Calculated properties

With rev-vdW-DF2, we obtain for Co(CH2CHCH2)(CO) adsorbed on Al/Co-terminated CoAl(110) a shortest interfacial Co–Al bond, adsorbate Co to surface Al of 2.24 Å, a minimum Co(ads)-Co(surf) bond distance of 2.55 Å, a shortest interfacial C–Co bond, adsorbate C to surface Co of 1.88 Å, a shortest interfacial C–Al bond, adsorbate C to surface Al of 2.29 Å, a r_max(Co–C), adsorbate-internal bonds of 2.05 Å and an adsorbate Co–H bond length of 1.67 Å.